Simulation summary

| compound | space group | method | formation energy [eV/atom] |
|---|---|---|---|
| tetragonal Hf2MoCu | P4/mmm, no. 123 | r2SCAN+SOC | -0.13 |
| tetragonal LaCuN | P42/mmc, no. 131 | BEEF-vdW | -0.60 |
| cubic PdZn3N | Pm-3m, no. 221 | OFR2 | 0.12 |
| tetragonal HgGa2SnAs4 | I-42m, no. 121 | r²SCAN | -0.23 |